Simulation summary

CdZn3S2Se2 (Cmm2, orthorhombic) by PBEsol+D3 => hole mass (harmonic mean over directions) 0.300 m_e